Calculated properties

xenotime yttrium phosphate(101), terminated by Y over 2 O; r2SCAN; surface formation energy 1.3 J/m²
ZrNBr [R-3m], (0001) surface, ending in Br over Zr; r2SCAN+rVV10; surface formation energy 0.1 J/m²
CuPS₃(101) [P4₂/mnm], terminated by S over Cu; r2SCAN; surface formation energy 0.2 J/m²
Ni₂SrP₄(001) [Fddd], terminated by a half-occupied layer of Sr over 2 P; r2SCAN; surface formation energy 0.8 J/m²
TaAgS₃(001) [Cmcm], terminated by a half-occupied layer of Ag over S; r2SCAN; surface formation energy 0.3 J/m²
barium tritelluride(110) [P4̄2₁m], terminated by a half-occupied layer of Ba over Te; r2SCAN+rVV10; surface formation energy 0.6 J/m²
beryllium hypophosphite(104) [P4₁2₁2], terminated by H over H₄O; r2SCAN+rVV10; surface formation energy 0.4 J/m²
Zn₃SrBa(170) [Cmcm], terminated by Zn over BaZn; r2SCAN+rVV10; surface formation energy 0.7 J/m²
BaCuSeF [P4/nmm], (101) surface, ending in Se over CuF; r2SCAN; surface formation energy 0.5 J/m²
TiRuRhGa [F-43m], (110) surface, ending in TiRuRhGa over TiRuRhGa; r2SCAN; surface formation energy 2.4 J/m²
CdNi₄Yb(100) [F4̄3m], terminated by a half-occupied layer of Yb over 2 Ni; r2SCAN; surface formation energy 1.8 J/m²
Sc2WO6 [P42/mnm], (110) surface, ending in O over 2 O; r2SCAN; surface formation energy 1.0 J/m²
Ca4Mn2O7 [Cmce], (100) surface, ending in 2 O over 2 Ca; r2SCAN+U; surface formation energy 0.9 J/m²
C₁₄H₃₀CoN₂O₁₆(100) [P1̄], terminated by O over O and CH₄O; r2SCAN+U+rVV10; surface formation energy 0.2 J/m²
manganese metasilicate(001) [Pbcn], terminated by O over SiO; r2SCAN+U; surface formation energy 0.8 J/m²
SrRh₂P₄O₁₄(1̄12) [P1̄], terminated by O over a half-occupied layer of O and O; r2SCAN; surface formation energy 1.1 J/m²
SrCu2O4 [I41/a], (110) surface, ending in half a plane of Cu over O; r2SCAN; surface formation energy 1.3 J/m²
monoclinic yttria(100), terminated by a half-occupied layer of O over YO; r2SCAN; surface formation energy 1.2 J/m²; vs expt.: Y2O3 (monoclinic, C2/m): mean surface energy 2.78 J/m² (surface enthalpy)
Sn₂Co₃(101) [Pnma], terminated by Sn over Co₂Sn; r2SCAN; surface formation energy 1.2 J/m²
V₂Se(001) [C2/m], terminated by VSe over Se; r2SCAN; surface formation energy 0.5 J/m²
Ti₂Sc₂O₇(110) [C2/m], terminated by O over O and Sc; r2SCAN; surface formation energy 1.3 J/m²
calcium selenate(100) [Cmce], terminated by O over CaSeO₂; r2SCAN; surface formation energy 0.4 J/m²